Simulation summary

The (101) surface of AgVN2 (space group I-42d) was studied in r2SCAN, where its γ_surf equals 1.58 J/m².
a Be8GaSn7As16(112) slab (space group I-4, No. 82) was studied in r2SCAN, where its γ_surf equals 0.86 J/m².